{"compound": "low-density amorphous structure of InGaZnO4 at 5.53 grams per cubic centimetre", "system": "O atom (neighbours Zn at 1.88 Å (which has 2 O), Zn at 1.89 Å (4 O), In at 2.14 Å (5 O); 3.3 Å from the defect) at an O vacancy (charge 0; the missing O was bonded to 2 In, 1 Ga and 1 Zn; nearest metals Zn at 1.5 Å, Ga at 1.6 Å, In at 2.3 Å, In at 2.6 Å and Zn at 3.8 Å), broadening of 1 eV, energy axis shifted so the ZnO peak matches experiment", "method": "LAK with a full core hole on r2SCAN geometries", "remark": "such values missed their lab check; a learned potential made the glass", "leading-edge position of the O K-edge XAS at σ_abs = 0.25 Mb [eV]": 531.24, "normalized first moment of the O K-edge XAS spectrum over 528–548 eV [eV]": 538.57, "O K-edge XAS peak position (1st of 2 peaks) [eV]": 532.9, "energy of the 2nd of 2 maxima in the oxygen K-edge X-ray absorption spectrum [eV]": 544.5}